## In3 La3 Zn8 (C2/m), Ga incorporated on the In sublattice (8-fold site), 1 out of 6
HSE06 results
DOS near EF (about ±0.4 eV): 0.423 states/eV per atom

## Pd3NiGe4 (Pm), As substituting for Ge (next to 2 Ge, 2 Ni and 4 Pd), 1 in 16
r²SCAN results
a-axis lattice constant: 5.697 Å
lattice constant b: 3.526 Å
c-axis lattice parameter: 6.179 Å
mean dopant-site bond length (CN = 8): 2.633 Å
per-atom volume change ΔV/V0: 0.417 %

## Ag4 Al3 Cu1(110) surface (P2/m), 12.3 Å thin film
EAM (force field) results
surface energy γ: 1.07 J/m²

## O4 Pd1 Sr2(010) surface (Pbam), 4.9 Å thin film
HSE06 results
calculated band gap: 2.21 eV

## Mo8 Ta3(110) surface (C2/m), 8.3 Å thin film
PBEsol results
surface energy γ: 3.45 J/m²

## rhombohedral BaTiO3, Na incorporated on the Ti sublattice, 1 out of 7
PBEsol results
calculated widest band gap in the vicinity of the Fermi level: 2.441 eV
calculated HOMO-LUMO energy gap ΔEHL: 0.000 eV
measured: undoped BaTiO3 (tetragonal, P4mm): band gap 3.2 eV (approximate)

## Al3 Cu1 Ru1 (I4mm)
MACE-MPA-0 (machine-learned potential) results
lowest zone-center optical phonon frequency (negative if imaginary): 122.1 cm-1

## RbIn4I5, (100) film, about 11 Å thick ({310} on the underlying cubic axes)
PBEsol results
calculated Eg^dir: 1.850 eV

## CdZn2SSe2 (Cm)
r²SCAN results
calculated band gap: 1.67 eV

## Hf3Zr2C3N2 (Cm), H substituting for C (site 1 of 3), 1 in 9
PBEsol results
remark: doubtful
substitutional energy: 1.10 eV

## Sn2SSe (Pmc21)
rev-vdW-DF2 results
formation enthalpy: -0.53 eV per atom

## Sb1 Se4 Y5 (C2/m), Br incorporated on the Se sublattice (site 2 of 2), 1 out of 20
r²SCAN results
a-axis lattice constant: 7.196 Å
lattice constant b: 20.65 Å
c-axis lattice parameter: 4.155 Å
mean dopant-site bond length (CN = 6): 3.131 Å
per-atom volume change ΔV/V0: 0.479 %